Simulation summary

Crystal & Symmetry & Case & Method & Remark & Result \\
\hline
lone Au adatom on stepped Pt(111) at the B step (triangular microfacet) & - & - & RPBE & the program warned about an electronic state & step-foot site energy referenced to the terrace -0.428 eV \\
an O vacancy near the interface of amorphous SiO2 on monolayer MoS2 & - & 6.5 Å into the amorphous SiO2 from interface 2, at a site bonded to 2 Si & HSE06+D3(BJ) & one site in one model & total spin magnetic moment (q = +1) 1 μ_B; minimum Si–Si distance across the vacancy (q = +1) 4.18 Å; Hirshfeld spin on the main spin-bearing atom, Si, q = +1 0.67 μ_B \\
O adsorbed as a single atom on Ru(0001) carrying 3.1 CH3C(NCH3)2 fragments/nm² & - & 1.59 nm² cell, Me-amd: N,N'-dimethylacetamidinate & rev-vdW-DF2 & this method missed its lab check on clean surfaces & ΔE$_f$ [H$_2$O(g)/H$_2$(g) reference] -0.59 eV \\
wurtzite AlN with Mg on 18.8% of the cation sites and compensating vacancies on 6.25% of the N sites & - & stress-free, one quasi-random Al39Mg9N45 cell, uniform polarization reversal through the layered hexagonal structure & GGA-PBEsol & - & spontaneous polarization P$_s$ (half the switched charge along c) 110.3 μC/cm2 \\
amorphous indium-zinc oxide (2:1 In:Zn) & - & O atom (neighbours In at 2.10 Å (which has 5 O), In at 2.15 Å (3 O), In at 2.20 Å (6 O); 3.15 Å from the defect) at an O vacancy (charge 0; the missing O was bonded to 3 In; nearest metals In at 1.6 Å, In at 2.0 Å, In at 2.4 Å, Zn at 3.1 Å and In at 3.5 Å) & r2SCAN with half a core hole & such values missed their lab check; a learned potential made the glass & O K-edge XAS onset shift vs. the same atom in the defect-free structure -0.37 eV; E$_{centroid}$(with defect) − E$_{centroid}$(without defect) for the same atom's O K-edge absorption -0.42 eV \\
the aqueous cleavage of the B-O bond of B(OH)2-OSi(OH)3 (a cluster model of borosilicate glass) by F⁻ & - & 4 further explicit waters, etchant at 1 mol/L, associative path & ωB97M-V/SMD//B3LYP-D4 & this method missed its lab check; the change with temperature is unreliable & largest free energy barrier at 80 °C measured from the reactants or any preceding minimum 63.8 kJ/mol; log₁₀(k$_{TST}$/s⁻¹) per bond (80 °C, [etchant] = 1 M) 3.4 \\
c-In$_2$O$_3$ & - & F$_{\mathrm{O}}$–Zn$_{\mathrm{In}}$ pair, charge +1, spin 1/2, on the In site with 6 O at a mean 2.19 Å, about C1 symmetry, nucleus: O with 1 Zn at 2.06 Å and 3 In at 2.22 to 2.38 Å, with the most spin & r2SCAN on HSE06 geometries & in a test radical the isotropic part was over 25% off the all-electron value & isotropic hyperfine interaction with the oxygen-17 nucleus -61.8 MHz; anisotropic part b of the ¹⁷O hyperfine interaction (A∥ = a$_{iso}$ + 2b) -58.6 MHz \\
bare Co(0001) & - & ordered monolayer of the thiol C18H38S (R-SH → RS* + ½ H2, R = octadecyl), 4.76 molecules per nm², 1 per cell & rev-vdW-DF2 & not checked against measurements & reaction energy per molecule relative to the uncoated surface and gas-phase molecules (negative = favorable) -3.15 eV; monolayer formation energy per unit area from the uncoated surface and the gas (negative if favourable) -15.0 eV/nm²; work function of the unfunctionalized surface 5.22 eV \\
monoclinic ZrO2 & P21/c & Nb on Zr's site next to interstitial F, charge -2, spin 1, about C1 symmetry, nucleus: O with 3 Zr at 2.15 to 2.26 Å and 1 Nb at 2.18 Å, 2.18 Å from the atom with the most spin & r2SCAN on HSE06 geometries & in a test radical the isotropic part was over 25% off the all-electron value & isotropic hyperfine interaction with the oxygen-17 nucleus -1.91 MHz; anisotropic part b of the ¹⁷O hyperfine interaction (A∥ = a$_{iso}$ + 2b) 1.90 MHz \\
CuAu-I ordered In$_{0.5}$Ga$_{0.5}$As & #115 & Be$_{\mathrm{Ga}}$–Va$_{\mathrm{As}}$ pair, In and Ga in alternate (001) planes (the real alloy is mostly random), charge +2, Cs symmetry & r²SCAN & - & mean bond length d_Be–As from the defect Be to its 3 nearest As atoms (64-atom host supercell, 1×1×1 k-mesh) 2.231 Å; net spin magnetic moment 0 μ_B \\
cubic diamond (C) & - & S$_{\mathrm{C}}$–S$_{\mathrm{C}}$ pair, charge -2, atom: S with 7 C at 1.67 to 2.11 Å and 1 S at 2.34 Å, part of the defect & HSE06 ΔSCF on r2SCAN geometries & such values missed their lab check, which had only other elements; one k-point can split like atoms by about 0.3 eV & S 2p XPS chemical shift vs. S on the C site (q = +2) -7.93 eV \\
reactant complex of the gas-phase abstraction Ir(EtCp)(CO)2 + CH3 → Ir(cyclo[C(CHCH3)CHCHCHCH])(CO)2 + CH4 & - & doublet & ωB97M-V//ωB97X-D3(BJ) & not checked against measurements & ΔH_298 with respect to the isolated reactants -4.2 kJ/mol \\
CH$_2$CCHCCH adsorbed on the ScSi (010) face terminated by scandium and silicon (c axis shortest, b axis longest) & - & - & rev-vdW-DF2 & - & shortest C-Si distance (adsorbate C, surface Si) 1.96 Å; shortest C-Sc distance (adsorbate C, surface Sc) 2.35 Å; C–H bond length in the adsorbate 1.10 Å; longest C–C bond in the adsorbed species 1.44 Å \\
Si vacancy near the interface of HfO$_2$/SiO$_2$ on Si (110) & - & 6.5 Å into the Si from interface 1, the upper (110) face of Si against SiO2, at a site bonded to 4 Si & HSE06 & one site in one model; a nearby site is lower; a lower state of another sort isn't counted; a broken-symmetry spin state; this method missed its lab check; includes rebonding & vertical trap level E$_T$ − E$_V$(Si) for charge 0 → -1 0.96 eV; relaxation energy after the vertical transition from charge 0 to -1 0.24 eV; vertical trap level E$_T$ − E$_V$(Si) for charge -1 → 0 0.51 eV; relaxation energy after the vertical transition from charge -1 to 0 0.21 eV; 1D configuration coordinate offset ΔQ, charge states 0/-1 2.3 amu^½ Å \\
adsorbate-free Mo(110) & - & C atom (bonded to 3 H, and to 2 Mo of the surface) of intact adsorbed AlHMe2, coverage 0.89 per nm² & r2SCAN on r2SCAN+rVV10 geometries & partly dissociated, with a bond stretched by over 18%; at best metastable, as a reacted form is lower & Bader atomic charge q(C) in the electronic ground state -0.59 e; Bader charge of C with the core hole (hole charge included) -1.26 e; screening electrons gained by the adsorbate with the core hole (Bader count, which overstates charge transfer) 0.59 \\
gaseous AlCl2(NMe3) & - & name: dichloro(trimethylamine)aluminium & binary-encounter-Bethe (BEB) theory on G0W0 levels//ωB97X-D3(BJ) & not checked against measurements & electron-impact TICS at 8 eV 0.156 Å²; electron-impact TICS at 10 eV 0.586 Å²; electron-impact TICS at 12 eV 1.33 Å²; electron-impact TICS at 15 eV 3.82 Å²; electron-impact TICS at 20 eV 8.67 Å²; electron-impact TICS at 30 eV 15.4 Å² \\
gas-phase electron-impact process SbCl$_3$·py + e⁻ → SbCl$_2$·py + Cl⁺ + 2 e⁻ & - & py: pyridine & B2GP-PLYP-D3(BJ)//ωB97X-D3(BJ) & not checked against measurements & thermochemical threshold at 0 K 16.32 eV \\
glassy GeS$_2$ & - & reaction S-S + HCl → S-Cl + H-S of one molecule with one S-S bond, at one 2.05 Å bond picked for a low transition state, with the attacked S bonded to 1 S and 1 Ge, and the leaving S to 1 S and 1 Ge at an angle of 100° to the bond & r2SCAN+rVV10 & this method missed its lab check on reaction energies; a learned potential made the glass; the attacked bond doesn't fully break & energy of reaction from the separated gas molecule and glass, negative when energetically favored 0.96 eV \\
bare (101) surface of anatase TiO$_2$ & - & ordered monolayer of the phosphonic acid C6H6F9O3P (R-PO(OH)2 → RPO3H* + H*, R = 1H,1H,2H,2H-perfluorohexyl, H* on a surface anion), 3.45 molecules per nm², 2 per cell & rev-vdW-DF2 & not checked against measurements & reaction energy per molecule relative to the uncoated surface and gas-phase molecules (negative = favorable) -2.58 eV; monolayer formation energy per unit area from the uncoated surface and the gas (negative if favourable) -8.9 eV/nm² \\
cubic Y$_2$O$_3$ & #206 & vanadium-for-Y substitution, charge -1, spin 3/2, on the Y site with 6 O at a mean 2.28 Å, about S6 symmetry, nucleus: Y with 6 O at 2.23 to 2.33 Å, 3.45 Å from the atom with the most spin, mean of 6 alike & HSE06 & hardly checked against measurements for such a metal; the isotropic part lacks core polarization & isotropic part of the ⁸⁹Y hyperfine tensor -0.74 MHz; Y-89 axial HFCC b (A∥ = a$_{iso}$ + 2b) -0.09 MHz \\
amorphous In-Ga oxide (In:Ga = 1:5) & - & O atom (bonded to 1 In and 2 Ga at 1.86 to 2.09 Å), defect-free, quenched sample 3 & r2SCAN with semicore states & such values missed their lab check; a learned potential made the glass & oxygen-17 quadrupolar coupling C_Q 7.00 MHz \\
alpha-Al2O3 & R-3c & Ga on Al's site next to interstitial Cu, charge 0, spin 1/2, about C3 symmetry, nucleus: O with 3 Al at 1.84 to 2.04 Å and 1 Ga at 1.92 Å, 1.92 Å from the atom with the most spin, mean of 3 alike & DD-PBE0 on HSE06 geometries & this charge is never the stable one & isotropic hyperfine interaction with the oxygen-17 nucleus -38.5 MHz; anisotropic part b of the ¹⁷O hyperfine interaction (A∥ = a$_{iso}$ + 2b) -5.81 MHz; ¹⁷O nuclear quadrupole coupling e²Qq/h 2.83 MHz; net spin within the atom's Voronoi cell 0.033 electrons \\
neighbouring Nb_W + P_Se defect pair in a free-standing 2H-WSe$_2$ monolayer & - & - & rev-vdW-DF2 & such values missed their lab check & (-/2-) defect level above the top of the valence band 1.42 eV; (-/2-) defect level below the bottom of the conduction band 0.18 eV; ε(-1/-2) − E$_{vac}$ -3.90 eV \\
hydroxylated (101) face of α-cristobalite SiO$_2$ with 4.9 OH nm⁻² present as single silanols & - & band of the O-H stretch of hydrogen-bonded OH bonded to Si (mixed with the O-H stretch of hydrogen-bonded OH bonded to Ge; the lower in wavenumber of 2 such; one mode per cell) at the reacting site before the step Ge-O-H* + HfCl4 → Ge-O-HfCl3* + HCl (earlier: GeCl4 binds at O-H and loses Cl as HCl, then H2O replaces the grafted group's Cl with OH, releasing HCl (three times)), 1.6 nm² cell & r2SCAN+rVV10 & - & avg. bond length (stretching bonds) 0.981 Å; interatomic force constant along the bond axis, from the Cartesian Hessian 40.8 eV/Å²; contribution of the assigned motion to the band 75 %; hydrogen-to-oxygen distance in the hydrogen bond 1.83 Å \\
otherwise H-covered Ge(110) & - & reaction F* + H* → HF(g) (recombinative desorption) at two bonded surface atoms (Ge-F and Ge-H), 1.36 nm² cell & HSE06-D3(BJ)//r2SCAN+rVV10 & not checked against measurements & energy of reaction to the separated products 1.66 eV; reaction energy to the adsorbed products, before desorption 1.35 eV; energy cost of desorbing the gaseous product from the surface 0.31 eV \\
layered hexagonal AlN alloyed with Ca and Ti (8.33% and 8.33% of the cation sublattice, respectively), flat layers imposed & - & clamped to the wurtzite phase's (0001) plane at +2% biaxial strain, one quasi-random Al40Ca4Ti4N48 cell & LDA & not checked against measurements & unit-cell dimension a 3.225 Å; c-axis length 4.322 Å \\
B/P co-doped amorphous silica (3 B and 2 P per 14 Si, Si$_{28}$B$_6$P$_4$O$_{75}$ supercell) & - & reaction B-O + H2S → B-SH + H-O of one molecule with one B-O bond, at one 1.35 Å bond picked as typical, with the attacked B bonded to 3 O, and the leaving O to 1 B and 1 Si at an angle of 142° to the bond & PBE0-D3(BJ) on r2SCAN+rVV10 geometries & the glass is a bond-switching model & calculated E$_g$(Γ) before the molecule arrives 7.81 eV; calculated Γ-point band gap of the supercell in the pre-reaction complex 6.48 eV; calculated E$_g$(Γ) at the transition state 7.22 eV; calculated zone-centre energy gap of the cell at the product geometry 6.73 eV \\
RuSi & #221 & Ga$_{\mathrm{Ru}}$ center & r²SCAN & not checked against measurements; may not be converged with the cell's size & solution energy of Ga relative to bulk Ga and bulk Ru 4.21 eV \\
Ti$_5$Si$_3$ & #193 & Br$_{\mathrm{i}}$ center, most stable site, Br next to 6 Ti, Br taken from HBr with release of H2 & r2SCAN+rVV10 on rescaled r2SCAN geometries & not checked against measurements & E$_{sol}$ (no ZPE) 0.07 eV; solution energy E$_{sol}$ with r²SCAN ZPE 0.08 eV \\
interstitial H near the interface of Al2O3 on Ge(001) & - & 0.7 Å into the amorphous Al2O3 from interface 1, the upper (001) face of Ge against Al2O3, bonded to 1 O at charge +1, bonded to 1 O at charge -1 & HSE06 & one site in one model; includes a wider rearrangement of the stack; the H stays a proton, with its electrons on the stack's own atoms; its depth differs with its charge; this method missed its lab check & defect level (+1/-1) above E$_V$ of germanium 0.40 eV; thermodynamic transition level (+1/-1), energy below the conduction band minimum of Ge 0.27 eV; Fermi level above the amorphous Al$_2$O$_3$ VBM at which charge states +1 and -1 have equal formation energy 2.68 eV; (+1/-1) charge transition level below the CBM of amorphous Al$_2$O$_3$ 2.76 eV \\
adsorbate-free Cu(110) & - & surface Cu atom (bonded to H and 7 Cu, and to Si of the adsorbate; 0.1 Å above the adsorbate-free surface's top heavy atom; one of 2 alike) beside the adsorbed product of the step SiH2Cl2 → SiH2Cl* + Cl*, coverage 0.93 per nm² & RPBE ΔSCF on r2SCAN+rVV10 geometries & its lab check passed, but had no case like this; the product may have lower forms & binding energy of the Cu 2p3/2 photoemission line (zero at the Fermi level, calibrated using one measured line) 933.06 eV; Cu 2p3/2 CLS relative to the substrate component 0.25 eV \\
gaseous Sn(SiH3)3 & - & name: tris(silyl)tin & G0W0@ωB97X-D3(BJ)//ωB97X-D3(BJ) & not checked against measurements & ionization energy of occupied level 7, counted from the highest, degenerate levels grouped 14.7 eV; ionization energy of occupied level 8, counted from the highest, degenerate levels grouped 17.8 eV; ionization energy of occupied level 9, counted from the highest, degenerate levels grouped 18.4 eV \\